* Au2 Ba1 Ga3 (P6/mmm): DFT-r2SCAN V_zz at the Au nucleus -17.0 ×10²¹ V/m², η of the EFG at Au 0.00
* Ag2 Au1 Sb1 Se4 (I-4): r2SCAN+rVV10 V_zz at the Au nucleus -3.58 ×10²¹ V/m², η of the EFG at Au 0.00, modulus of the gold nuclear quadrupole coupling e²Qq/h 47.4 MHz, highest-frequency Au NQR line 23.7 MHz
* Au1 In3 Sr2 (Fmmm): DFT-r2SCAN V_zz at the Au nucleus 34.0 ×10²¹ V/m², η of the EFG at Au 0.04, modulus of the gold nuclear quadrupole coupling e²Qq/h 450 MHz, highest-frequency Au NQR line 225 MHz
* Co1 Nb1 Pt1 Rh1 (Pmmm): DFT-r2SCAN V_zz at the Pt nucleus 4.86 ×10²¹ V/m², η of the EFG at Pt 0.70